{"formula": "La2ScRh4P3", "sg": "P-4m2", "case": "substitutional Sb impurity at the P site (Sb_P) (8-fold site), 1 of 12 replaced", "xc": "DFT (LDA)", "near-Fermi-level density of states (DOS, window half-width ≈ 0.4 eV) [states/eV per atom]": 0.626}